{"formula": "α-GaN", "case": "scandium-zinc pair (Sc_{Ga}–Zn_{Ga}), charge 0, spin 1/2, about Cs symmetry, nucleus: Ga with 4 N at 1.93 to 1.96 Å, 1.95 Å from the atom with the most spin, mean of 2 alike", "xc": "DD-PBE0 on HSE06 geometries", "⁶⁹Ga quadrupolar coupling constant CQ [MHz]": 12.9, "spin density integrated over the atom's Voronoi cell [electrons]": -0.004}
{"formula": "monoclinic Ga2O3", "case": "calcium-chlorine pair (Ca_{Ga}–Cl_{O}), charge +1, spin 1/2, on the O site with 3 Ga at a mean 1.91 Å and the Ga site with 6 O at a mean 2.00 Å, about C1 symmetry, nucleus: Ga with 4 O at 1.83 to 1.87 Å, 4.32 Å from the atom with the most spin", "xc": "PBEsol on HSE06 geometries", "⁶⁹Ga quadrupolar coupling constant CQ [MHz]": 15.4, "spin density integrated over the atom's Voronoi cell [electrons]": 0.001}